DFT results

[r2SCAN+rVV10] bare Rh(111), surface Rh atom (bonded to 9 Rh, and to C and Al of the adsorbate; 0.2 Å above the adsorbate-free surface's top heavy atom) beside intact adsorbed AlMeCl2, coverage 1.01 per nm²: shortest bond length Rh-Rh = 2.65 Å, longest bond length Rh-Rh = 2.81 Å, bond length Rh-C (to the adsorbate) = 2.16 Å, bond length Rh-Al (to the adsorbate) = 2.44 Å